DFT results

tetragonal Mg2TiSn in P4/mmm, neutral vacancy on the Sn sublattice (VSn), 32-atom supercell, referenced to the pure elements by DFT-HSE06 (remark: doubtful: it includes the strain energy of another functional's geometry) → formation energy E_f 2.88 eV
monoclinic Pd8AuIn2 in C2/m, (110)-oriented surface, d_slab = 7.7 Å by DFT-HSE06 → electron work function 4.60 eV